formula, symmetry, theory, result
AuF2, I4/mcm, r²SCAN, shortest Au–F distance 1.96 Å
CeAs2P3, P21/m, r²SCAN, distance between nearest phosphorus atoms 2.22 Å; shortest As–P distance 2.30 Å; shortest Ce–P distance 2.99 Å
PuScRb2Te4, P2/m, r2SCAN+rVV10, shortest Sc–Te distance 2.98 Å; shortest Pu–Te distance 3.13 Å; shortest Rb–Te distance 3.55 Å
RhKGeO4, Imma, r²SCAN, shortest Ge–O distance 1.90 Å; shortest Rh–O distance 2.10 Å; shortest K–O distance 2.32 Å
Ga3Zn4La2Ge, P-4m2, r²SCAN, shortest Zn–Ga distance 2.46 Å; shortest Zn–Ge distance 2.57 Å; shortest La–Ga distance 3.30 Å
Cs2Se2, Pbam, r2SCAN+rVV10, distance between nearest selenium atoms 2.41 Å; shortest Cs–Se distance 3.58 Å
Zr5Si2Se2, Cmce, r²SCAN, distance between nearest silicon atoms 2.47 Å; shortest Zr–Si distance 2.73 Å; shortest Zr–Se distance 2.81 Å
ZnRuCrNb, F-43m, r²SCAN, shortest Cr–Zn distance 2.67 Å; shortest Nb–Cr distance 2.67 Å; shortest Nb–Ru distance 2.67 Å
Ag5Zr4, I4/mmm, r²SCAN, shortest Zr–Ag distance 2.92 Å
Co3Nb(PO4)4, Pm, r2SCAN+U, shortest P–O distance 1.47 Å; shortest Co–O distance 1.84 Å; shortest Nb–O distance 1.87 Å
Rh3LiRb2F12, R-3m, r²SCAN, shortest Rh–F distance 1.96 Å; shortest Li–F distance 2.00 Å; shortest Rb–F distance 2.93 Å
MgRb3I5, I4/mcm, r2SCAN+rVV10, shortest Mg–I distance 2.70 Å; shortest Rb–I distance 3.59 Å